{"formula": "monoclinic C₆H₃ClF₃NO", "sg": "P2₁/c", "xc": "r2SCAN + SOC", "spin splitting of the valence band [meV]": 0.00, "valence-band spin-splitting constant [eV Å]": 0.00, "magnitude of the conduction-band spin splitting [meV]": 0.00, "CB spin-splitting coefficient α [eV Å]": 0.00}
{"formula": "In2ZrCl5F", "sg": "I4mm", "xc": "r2SCAN + SOC", "spin splitting of the valence band [meV]": 0.00, "magnitude of the conduction-band spin splitting [meV]": 0.00}
{"formula": "orthorhombic GaKNa₄O₄", "sg": "Pbca", "xc": "r2SCAN + SOC", "spin splitting of the valence band [meV]": 0.00, "valence-band spin-splitting constant [eV Å]": 0.00, "magnitude of the conduction-band spin splitting [meV]": 0.00, "CB spin-splitting coefficient α [eV Å]": 0.00}
{"formula": "Li2Al(CO3)(PO4)", "sg": "P21/m", "xc": "r2SCAN + SOC", "spin splitting of the valence band [meV]": 0.00, "valence-band spin-splitting constant [eV Å]": 0.00, "magnitude of the conduction-band spin splitting [meV]": 0.00, "CB spin-splitting coefficient α [eV Å]": 0.00}
{"formula": "monoclinic Br₈CsNbTl₂", "sg": "P2/m", "xc": "r2SCAN + SOC", "spin splitting of the valence band [meV]": 0.00, "valence-band spin-splitting constant [eV Å]": 0.00, "magnitude of the conduction-band spin splitting [meV]": 0.00, "CB spin-splitting coefficient α [eV Å]": 0.00}
{"formula": "C4H7N3O3", "sg": "P21/c", "xc": "r2SCAN + SOC", "spin splitting of the valence band [meV]": 0.00, "valence-band spin-splitting constant [eV Å]": 0.00, "magnitude of the conduction-band spin splitting [meV]": 0.00, "CB spin-splitting coefficient α [eV Å]": 0.00}
{"formula": "Ca4AsTe2Br", "sg": "P2/m", "xc": "r2SCAN + SOC", "spin splitting of the valence band [meV]": 0.00, "valence-band spin-splitting constant [eV Å]": 0.00, "magnitude of the conduction-band spin splitting [meV]": 0.00, "CB spin-splitting coefficient α [eV Å]": 0.00}
{"formula": "monoclinic F₇SnTl", "sg": "P2₁/c", "xc": "r2SCAN + SOC", "spin splitting of the valence band [meV]": 0.00, "valence-band spin-splitting constant [eV Å]": 0.00, "magnitude of the conduction-band spin splitting [meV]": 0.00, "CB spin-splitting coefficient α [eV Å]": 0.00}